Simulation summary

At the r2SCAN+SOC level, HfZr3CN3 in P4mm shows a density of states within about 0.4 eV of the Fermi level of 0.284 states/eV per atom.